| crystal | symmetry | case | method | ΔE_f [eV atom⁻¹] |
|---|---|---|---|---|
| CdAlSbS | R3m, #160 | - | HSE06 | -0.6 |
| Li8BiMg48Sc7O64 | I4/mmm, #139 | - | r2SCAN | -3.0 |
| Ta6S | P-1, #2 | - | r2SCAN | -0.3 |
| HfTa5N6 | P-62m, #189 | - | r2SCAN | -1.4 |
| LaCuOS | P4/nmm, #129 | - | r2SCAN | -2.3 |
| Ba2Ag2Se3 | C2/m | - | r2SCAN+rVV10 | -1.4 |
| K2CuP | Cmcm, #63 | - | r2SCAN | -0.4 |
| ScMgNi2Ge2 | P21/m, #11 | treated as non-magnetic | r2SCAN | -0.6 |
| Ta5Ge3 | I4/mcm | - | PBEsol | -0.4 |
| Ba2O(SO4) | P21/c, #14 | - | r2SCAN | -2.5 |
| Ca5MnO6 | C2/m, #12 | - | r2SCAN | -3.0 |
| Pa2Mo | I4/mmm, #139 | - | r2SCAN | 0.0 |